Within MN15-L, S substituting for P in MgNiP [P63/mmc] (1 in 8) is found to have a DOS near EF (about ±0.4 eV) of 0.432 states/eV per atom.

Ru2Ni3PtAl6 [P4/mmm] was studied in r2SCAN+SOC, where its DOS near EF (about ±0.4 eV) equals 0.357 states/eV per atom.

Within DFT-LDA, a substitutional Ge impurity at the Al site in CoAl2 [P4/mmm] (substitution level 1/16) is found to have a DOS near EF (about ±0.4 eV) of 0.479 states/eV per atom.

Within DFT (PBEsol), a neutral Al interstitial in Sc2Ga5Al [Pbam] (supercell size: 32 atoms) is found to have a DOS near EF (about ±0.4 eV) of 0.403 states/eV per atom.

Rh2PdSb [I4/mmm] was studied in HSE12s, where its DOS near EF (about ±0.4 eV) equals 0.668 states/eV per atom.

Within DFT-LDA, B substituting for C in CaC6 [P63/mmc] (2.08% B) is found to have a DOS near EF (about ±0.4 eV) of 0.200 states/eV per atom.

Neutral Zn on the In site in Ti9ZnIn2 [P4/mmm] (supercell size: 24 atoms) was studied in hybrid DFT (HSE06), where its DOS near EF (about ±0.4 eV) equals 0.840 states/eV per atom.

Within r2SCAN+D3(BJ), a neutral Sn-on-S antisite in Pd3Sn2S2 [I213] (28-atom cell) is found to have a DOS near EF (about ±0.4 eV) of 0.338 states/eV per atom.

V substituting for Ir (site 1 of 2) in TaIr [Pmma] (1 in 12) was studied in DFT (PBEsol), where its DOS near EF (about ±0.4 eV) equals 0.801 states/eV per atom.

A substitutional Zn impurity at the In site (3-fold site) in Ba3In5 [P63/mmc] (substitution level 1/20) was studied in hybrid DFT (HSE06), where its DOS near EF (about ±0.4 eV) equals 0.415 states/eV per atom.

Within DFT (PBEsol), a neutral B-site vacancy in Cr2CoB2 [P4/mbm] (supercell size: 40 atoms) is found to have a DOS near EF (about ±0.4 eV) of 0.978 states/eV per atom, a spin polarization near EF of -16.75 %, a total spin moment per cell of 7.122 μB and a largest atomic spin magnetic moment of 0.794 μB.

Within MS1, a substitutional Ag impurity at the Fe site (next to 4 Fe and 4 Ge) in D03 Fe3Ge (4.17% Ag doping) is found to have a DOS near EF (about ±0.4 eV) of 0.695 states/eV per atom, a spin polarization near EF of -16.57 %, a total spin moment per cell of 46.66 μB and a largest atomic spin magnetic moment of 2.541 μB.